r2SCAN gives intermetallic LuCu4Au (F-43m) a calculated E_gap of 0.00 eV.

HSE06+D3(BJ) gives AsN (Cm) a calculated E_gap of 2.30 eV.